MnFeCo$_2$ (space group Immm)
functional: PBE
magnetic moment: 2.17 μ_B/atom

InS (indium monosulfide), isolated sheet, 2L, θ = 180°, S-over-hollow registry
functional: RPBE
E$_{vac}$ − E$_{VBM}$: 6.02 eV

Ga$_2$AlAs$_3$ (space group P3m1)
functional: PET-OMat-S (machine-learned potential)
volume: 23.7 A^3/atom

MnCoNi (space group I4mm)
functional: PET-OMat-S (machine-learned potential)
bulk modulus: 95 GPa

SnZnTe$_2$, isolated sheet, 2L, θ = 180°, Te atop Te
functional: PET-OMat-S+D3(BJ) (machine-learned potential)
bilayer binding energy: 0.229 J m-2

VSiC$_2$ (space group P6$_3$mc)
functional: PET-MAD-S 1.6 (machine-learned potential)
stiffness matrix element C44: 74.04 GPa
highest phonon frequency at q = 0 for the cell used in the calculation: 783.8 cm⁻¹
isotropic Poisson ratio (VRH): 0.316
longitudinal wave speed c$_L$ in a polycrystal: 9.325 km/s
transverse wave speed c$_T$ in a polycrystalline solid: 4.835 km/s
Debye characteristic temperature from elastic data: 725.8 K

Ge2P2Te, sheet, two layers, parallel, P over Ge
functional: r2SCAN+D3(BJ)
N(E) within ~0.2 eV of E$_F$: 0.369 states/eV per atom

SnPbSi$_2$CGe$_3$ (space group Pm), m/n superlattice, m = 2, n = 2
functional: MACE-MPA-0 (machine-learned potential)
volume: 22.8 A^3/atom